Crystal; Symmetry; Theory; Migration barrier for Br by vacancies [eV]
K2SnBr6 (potassium hexabromostannate); P4/mnc; r2SCAN+rVV10 (on a learned potential's structures, which DFT didn't relax again where its forces were small, with any size correction from that potential's own relaxations); 0.85